When rubidium scandium manganese chloride (RbScMnCl6) in P312 is calculated with MACE-MPA-0 (machine-learned potential), the bulk modulus is 17 GPa. We ran MACE-MPA-0 (machine-learned potential) on Mg3 O2 S2 Zn1 in C2 and found that its bulk modulus is 73 GPa.